Calculated properties

Crystal & Symmetry & Case & Functional & Result \\
\hline
RhNiZnGa & #216 & (110) plane strained biaxially by +3.6% & SCAN & average volume per atom 12.9 Å3/atom \\
BaBiO$_{3}$ & #2 & - & DFT (PBEsol) & density of states within about 0.2 eV of the Fermi energy 0.058 states/eV per atom \\